* interstitial F in a stack of amorphous HfO2 between TiN(001) electrodes, 2.2 Å inside the electrode from interface 1, 8.6×10¹³ per cm²: r²SCAN (remark: one site in one model; the defect moves or rebonds away from this site; only metastable here; another form of the defect shifts it differently; only its sign was checked against measurements) ΔΦe, positive for increasing effective work function 0.01 eV
* C on O's site in a stack of amorphous HfO2 and amorphous SiO2 between TiN(001) electrodes with 1.7 more O per nm², in the electrode's outer plane at interface 2 (with the amorphous SiO2), at a site bonded to 1 Si + 1 Ti, 8.6×10¹³ per cm²: r²SCAN (remark: one site in one model; the defect moves or rebonds away from this site; includes a wider rearrangement of the stack; only its sign was checked against measurements) ΔΦe, positive for increasing effective work function 0.05 eV